Simulation summary

PBE0-D3(BJ)//ωB97X-D3(BJ) run on gas-phase ligand exchange Ga(CH3)3 + Si(CH3)3(N(CH3)2) → Ga(N(CH3)2)(CH3)2 + Si(CH3)4 (remark: not checked against measurements) finished: activation enthalpy at 298 K (from separated reactants, singlet path) = 103.9 kJ/mol
rev-vdW-DF2 run on CHCHNH2 on (010)-oriented NiSi with a mixed Ni/Si terminating layer (crystal axes chosen so that b < a < c) finished: net Bader charge on the adsorbate = -1.59 e, work function change on adsorption (one adsorbate per 1.16 nm²) = -0.79 eV, highest harmonic wavenumber of the adsorbate = 3341 cm-1